DFT results

stannite-type Cu2CdGeTe4, Mo-on-Cd substitution (MoCd), 1 in 5
functional: r2SCAN50
largest local magnetic moment (spin contribution): 2.016 Bohr magnetons

Ag8Al(100) surface in I4/mmm, 12.8 Å film
functional: HISS
remark: doubtful
density of states within about 0.2 eV of the Fermi energy: 0.227 states/eV per atom

Ba2SrAlO in P4/mmm
functional: r2SCAN-L
density of states within about 0.4 eV of the Fermi energy: 0.680 states/eV per atom

AgHS(110) surface in Ama2, 8.6 Å film
functional: PBEsol
VBM depth below vacuum: 5.3 eV

CrRh2(001) surface in Cmcm, 10.5 Å film
functional: r2SCAN
WF: 5.0 eV

YPt2Ge in P63/mmc, neutral Pt-on-Ge antisite defect (PtGe), 32-atom cell, from the pure elements
functional: HSE06
remark: doubtful: it includes the strain energy of another functional's geometry
E_form: 1.0 eV

Y2AgCu4Ga3 in P-4m2, neutral Ga-on-Y antisite defect (GaY), 30-atom cell, from the pure elements
functional: BEEF-vdW
remark: doubtful: it includes the strain energy of another functional's geometry
E_form: 2.7 eV

Ru6NiAl7 in R-3, Sn-on-Al substitution (SnAl) (next to 2 Ni and 6 Ru), 1 in 14
functional: HSE06
remark: doubtful: it includes the strain energy of another functional's geometry
substitution energy E_sub: 1.1 eV

CuHgSeBr in Pmma, Al-on-Hg substitution (AlHg) (site 2 of 2), 1 in 8
functional: PET-OMat-S+D3(BJ) (machine-learned potential)
substitution energy E_sub: -0.7 eV

Sc3SeS2 in Immm, neutral vacancy on the Sc sublattice (VSc) (site 2 of 2), 30-atom cell
functional: r2SCAN
density of states within about 0.4 eV of the Fermi energy: 0.467 states/eV per atom

InSb(100) surface in P42/mnm, 11.9 Å film
functional: HSE06
VBM depth below vacuum: 5.0 eV
experimental value: InSb (F-43m): ionisation energy 4.8 eV (photoemission threshold)

BaCaMgMoO6 in F-43m
functional: HSE06
density: 5.244 g/cm³
mean nearest-neighbour distance: 2.099 Å
a-axis length: 7.930 Å
average bond length from Ba to its 12 closest atoms: 2.805 Å
average bond length from Ca to its 12 closest atoms: 2.805 Å

Hf3Zr3FeBi2 in P31m, Na substituting for Zr, 1 in 9
functional: r2SCAN
density of states within about 0.4 eV of the Fermi energy: 0.715 states/eV per atom

Sr5N2Se2 in C2/m
functional: HSE06
ΔHf: -1.2 eV per atom

W5MoAl2 in P-4m2, neutral vacancy on the Mo sublattice (VMo), 32-atom cell, from the pure elements
functional: PBEsol
E_form: 3.7 eV

Pt7Ag in Fm-3m, neutral vacancy on the Pt sublattice (VPt) (next to 2 Ag and 10 Pt), 32-atom cell
functional: r2SCAN
density of states within about 0.4 eV of the Fermi energy: 1.129 states/eV per atom